Task: estimate the GGA-PBEsol result for monoclinic YInGaAlSb4 (Pm).
Answer: E_form -0.15 eV atom⁻¹

Q: What does SevenNet-0 (machine-learned potential) give for monoclinic ordered Sr0.75Ca0.25O2 (P2)?
A: The E_form is -1.93 eV atom⁻¹.

Q: What does GGA-PBEsol give for orthorhombic Ru4Al3Sn (Pmmm)?
A: The E_form is -0.49 eV atom⁻¹.

Q: What does optB88-vdW give for GeIn2Te4 (R3m)?
A: The E_form is -0.22 eV atom⁻¹.

Task: estimate the GGA-PBEsol result for HfMoN2 (Pnnm).
Answer: E_form -1.07 eV atom⁻¹

Q: What does SCAN+rVV10 give for orthorhombic ordered ZnSe0.2Te0.8 (Imm2)?
A: The E_form is -0.50 eV atom⁻¹.

Q: What does GGA-PBEsol give for monoclinic CuAgB2S2Se2 (C2)?
A: The E_form is -0.20 eV atom⁻¹.

Task: estimate the r2SCAN+rVV10 result for Nb3V3Al2 (I4mm).
Answer: E_form -0.14 eV atom⁻¹

Task: estimate the WC result for triclinic RbSnScF6 (P1) (remark: doubtful: it includes the strain energy of another functional's geometry).
Answer: E_form -3.11 eV atom⁻¹

Task: estimate the GGA-PBEsol result for cubic Ti2WZn (Fm-3m).
Answer: E_form -0.09 eV atom⁻¹

Task: estimate the TPSS result for trigonal Ga6P5Sb (P3m1).
Answer: E_form -0.31 eV atom⁻¹

Q: What does RPA@r2SCAN give for BaAl2S4 (I422)?
A: The E_form is -1.86 eV atom⁻¹.

Q: What does r²SCAN give for Y4Hf3ZrAs4 (C2/m)?
A: The E_form is -1.07 eV atom⁻¹.

Q: What does mBEEF give for Ti2Ru3Al (P4/mmm)?
A: The E_form is -0.91 eV atom⁻¹.

Q: What does r²SCAN give for trigonal Zr5VC6 (P-3m1)?
A: The E_form is -0.92 eV atom⁻¹.

Task: estimate the r2SCAN-L result for TaAlN (P4/nmm).
Answer: E_form -0.65 eV atom⁻¹